DFT results

[hybrid DFT (HSE06)] Ag2Cu2MgSr in P-3m1, no. 164: bulk modulus B = 50 GPa
[DFT (LDA)] MgO4Sc2 in Cmcm, no. 63: hole effective mass (harmonic mean over directions) = 1.035 m₀
[DFT-PBEsol] In2NiPd in Fm-3m, no. 225: electronic DOS in a window of about ±0.2 eV centered on the Fermi energy = 0.394 states/eV per atom, mean Fermi velocity ⟨vF⟩ = 8.801 10⁵ m/s, Hill shear modulus = 33.94 GPa, VRH Young's modulus = 94.09 GPa, elastic tensor component C11 = 157.5 GPa, elastic tensor component C12 = 127.5 GPa
[DFT-PBEsol] BaScTe3 in C2/m (remark: doubtful): total (electronic + ionic) dielectric constant = 25